DFT results

crystal & case & theory & remark & length of the new Si-O bond in the product [Å] & length of the new H-O bond in the product [Å] \\
\hline
OH-covered a-SiO$_2$ with 4.1 OH nm⁻² & reaction O-SiMe2(NMe2)* + H2O → O-SiMe2(OH)* + HNMe2 (co-reactant's ligand exchange; following O-H* + SiMe2(NMe2)2 → O-SiMe2(NMe2)* + HNMe2; the grafted Si is bonded to one O of the surface), surface supercell of 1.45 nm² & r2SCAN+rVV10 & one patch of a glass that a learned potential made & 1.67 & 0.99 \\